{"compound": "Ni2PdPt3Co2", "space_group": "Pmm2, #25", "system": "-2% isotropic strain within the (100) plane", "method": "MACE-MPA-0 (machine-learned potential)", "E_strain [meV atom⁻¹]": 9.997, "average in-plane normal stress (+ tensile, − compressive) [GPa]": -6.217}
{"compound": "CuAl", "space_group": "P4/mmm, #123", "system": "-2.25% strain applied along the [110] axis", "method": "DFT (PBEsol)", "remark": "doubtful", "E_strain [meV atom⁻¹]": 2.639}
{"compound": "Ga3AlSb3As", "space_group": "Amm2", "system": "+2.4% biaxial strain in the (001) plane, other dimensions held", "method": "DFT (PBE)", "E_strain [meV atom⁻¹]": 10.29, "average in-plane normal stress (+ tensile, − compressive) [GPa]": 2.394}
{"compound": "Li2TiF6", "space_group": "P42/mnm", "system": "-1% uniaxial strain along [100]", "method": "DFT (PBE)", "E_strain [meV atom⁻¹]": 0.218, "uniaxial stress (tension positive) [GPa]": -0.603}
{"compound": "In2PAs", "space_group": "P-4m2, #115", "system": "(001)-plane biaxial strain: +3%, cell clamped out of plane", "method": "DFT (PBE)", "E_strain [meV atom⁻¹]": 16.46, "average in-plane normal stress (+ tensile, − compressive) [GPa]": 3.113}
{"compound": "CuNiCo", "space_group": "I4mm, #107", "system": "+0.5% strain applied along the [110] axis", "method": "EAM (force field)", "E_strain [meV atom⁻¹]": 0.095, "uniaxial stress (tension positive) [GPa]": 0.543}
{"compound": "GeSi5N8", "space_group": "Pm, #6", "system": "-0.75% strain applied along the [001] axis", "method": "GFN1-xTB (tight binding)", "E_strain [meV atom⁻¹]": 0.449, "uniaxial stress (tension positive) [GPa]": -1.637}
{"compound": "In4CdAs4S", "space_group": "R3m, #160", "system": "+1% isotropic strain within the (10-10) plane", "method": "DFT-LDA", "E_strain [meV atom⁻¹]": 1.663, "average in-plane normal stress (+ tensile, − compressive) [GPa]": 1.005}
{"compound": "Ti5C2N3", "space_group": "I4/mmm, #139", "system": "-1% isotropic strain within the (110) plane", "method": "PET-MAD-S 1.6 (machine-learned potential)", "E_strain [meV atom⁻¹]": 3.868, "average in-plane normal stress (+ tensile, − compressive) [GPa]": -6.439}
{"compound": "AgNa3O", "space_group": "Pm-3m, #221", "system": "-2.4% isotropic strain within the (001) plane", "method": "MACE-MPA-0 (machine-learned potential)", "E_strain [meV atom⁻¹]": 4.904, "average in-plane normal stress (+ tensile, − compressive) [GPa]": -1.598}
{"compound": "CoFeB2", "space_group": "P21/m, #11", "system": "+3% strain applied along the [100] axis", "method": "PET-OMat-S (machine-learned potential)", "E_strain [meV atom⁻¹]": 7.434, "uniaxial stress (tension positive) [GPa]": 9.827}
{"compound": "In2TeS", "space_group": "Ima2, #46", "system": "shear strain of +4.5% between the [100] and [010] directions", "method": "optB88-vdW", "E_strain [meV atom⁻¹]": 2.043, "stress in shear [GPa]": 0.469}
{"compound": "Al2GeSiO7", "space_group": "Cm", "system": "-2.25% biaxial strain in the (001) plane", "method": "PET-OMat-S (machine-learned potential)", "E_strain [meV atom⁻¹]": 8.897, "average in-plane normal stress (+ tensile, − compressive) [GPa]": -6.117}
{"compound": "WTaS4", "system": "sheet, uniaxially strained by +3% along a shortest lattice vector", "method": "CHGNet 0.3.0 (machine-learned potential)", "E_strain [meV atom⁻¹]": 5.200, "in-plane uniaxial stress (+ tensile, − compressive) [N/m]": 1.703}
{"compound": "YAl2", "space_group": "Fd-3m", "system": "+1.5% biaxial strain in the (001) plane, other dimensions held", "method": "PET-OMAD-S (machine-learned potential)", "E_strain [meV atom⁻¹]": 5.049, "average in-plane normal stress (+ tensile, − compressive) [GPa]": 2.659}
{"compound": "Ni5Pt", "space_group": "Cmmm, #65", "system": "+2% strain along [001], no Poisson relaxation", "method": "MEAM (force field)", "E_strain [meV atom⁻¹]": 3.675, "uniaxial stress (tension positive) [GPa]": 4.956}
{"compound": "cubic gallium arsenide", "system": "-3% isotropic strain within the (001) plane", "method": "bond-order (force field)", "E_strain [meV atom⁻¹]": 16.31, "average in-plane normal stress (+ tensile, − compressive) [GPa]": -3.914}
{"compound": "barium zirconate", "space_group": "I4/mcm, #140", "system": "-0.5% strain applied along the [001] axis", "method": "DFT (PBEsol)", "E_strain [meV atom⁻¹]": 0.335, "uniaxial stress (tension positive) [GPa]": -1.370}
{"compound": "NiCoFe", "space_group": "Amm2, #38", "system": "-1.5% isotropic strain within the (001) plane", "method": "EAM (force field)", "E_strain [meV atom⁻¹]": 3.703, "average in-plane normal stress (+ tensile, − compressive) [GPa]": -3.678}
{"compound": "Sc4YN5", "space_group": "C2/m, #12", "system": "-3% isotropic strain within the (010) plane", "method": "DFT (PBE)", "E_strain [meV atom⁻¹]": 31.50, "average in-plane normal stress (+ tensile, − compressive) [GPa]": -14.21}
{"compound": "NiIrTi2Si2", "space_group": "P21/m, #11", "system": "+1.5% strain applied along the [001] axis", "method": "r2SCAN meta-GGA", "E_strain [meV atom⁻¹]": 2.190, "uniaxial stress (tension positive) [GPa]": 3.704}
{"compound": "fluorite thorium dioxide", "system": "-1% isotropic strain within the (001) plane", "method": "DFT (PBEsol)", "E_strain [meV atom⁻¹]": 3.953, "average in-plane normal stress (+ tensile, − compressive) [GPa]": -4.212}
{"compound": "trigonal Te", "space_group": "P3121", "system": "+2% uniaxial strain along [1-100]", "method": "PBE+D3(BJ)", "E_strain [meV atom⁻¹]": 1.160, "uniaxial stress (tension positive) [GPa]": 0.575}
{"compound": "Sn4Se5S3", "space_group": "Cm, #8", "system": "-2% isotropic strain within the (010) plane", "method": "DFT (PBEsol)", "E_strain [meV atom⁻¹]": 5.261, "average in-plane normal stress (+ tensile, − compressive) [GPa]": -1.673}
{"compound": "orthorhombic ZnGeN2", "space_group": "Pna21", "system": "-1.5% biaxial strain in the (100) plane, other dimensions held", "method": "DFT (PBE)", "E_strain [meV atom⁻¹]": 7.566, "average in-plane normal stress (+ tensile, − compressive) [GPa]": -6.487}
{"compound": "GeSi2", "space_group": "P3m1, #156", "system": "-2.4% isotropic strain within the (11-20) plane", "method": "revPBE", "E_strain [meV atom⁻¹]": 14.67, "average in-plane normal stress (+ tensile, − compressive) [GPa]": -4.560}
{"compound": "scandium aluminate", "space_group": "R3m, #160", "system": "+2% strain applied along the [11-20] axis", "method": "rigid-ion Morse (force field)", "E_strain [meV atom⁻¹]": 2.721, "uniaxial stress (tension positive) [GPa]": 4.185}
{"compound": "K4ZnCSe", "space_group": "R3m", "system": "-3% biaxial strain in the (0001) plane", "method": "PET-OMat-S (machine-learned potential)", "E_strain [meV atom⁻¹]": 6.917, "average in-plane normal stress (+ tensile, − compressive) [GPa]": -1.202}
{"compound": "Zn3CdS4", "space_group": "P3m1, #156", "system": "+2.4% strain applied along the [0001] axis", "method": "DFT (PBE)", "E_strain [meV atom⁻¹]": 4.140, "uniaxial stress (tension positive) [GPa]": 2.552}
{"compound": "cuprite cuprous oxide", "system": "(111)-plane biaxial strain: +3%, cell clamped out of plane", "method": "PET-MAD-S 1.6 (machine-learned potential)", "E_strain [meV atom⁻¹]": 17.60, "average in-plane normal stress (+ tensile, − compressive) [GPa]": 6.942}
{"compound": "AuNi7", "space_group": "Fm-3m, #225", "system": "shear strain of +4.5% between the [110] and [001] directions", "method": "MACE-MPA-0 (machine-learned potential)", "E_strain [meV atom⁻¹]": 9.004, "stress in shear [GPa]": 5.418}
{"compound": "niobium dioxide", "space_group": "I41/amd, #141", "system": "-1.5% isotropic strain within the (110) plane", "method": "PET-OMAD-S (machine-learned potential)", "E_strain [meV atom⁻¹]": 4.146, "average in-plane normal stress (+ tensile, − compressive) [GPa]": -3.822}